[r2SCAN+U] WSr2Na3O6 (space group C2/m): mean field temperature = 7.2 K, Curie Weiss temperature = -7.7 K, magnon bandwidth = 3.9 meV, fastest magnon speed = 3.9 km/s, slowest magnon speed = 0.28 km/s
[r2SCAN+U] CrBa2O3F (space group P4/nmm): electron mass (in the ab plane) = 10 m_e, electron mass (along c) = 18 m_e